[DFT-r2SCAN] ZrPtGe [#216], (110) facet, 8.7 Å thick: ionisation energy = 4.00 eV
[DFT-PBEsol] ordered Ga0.5Al0.5N [#31], (100) facet, 9.5 Å thick: ionisation energy = 5.93 eV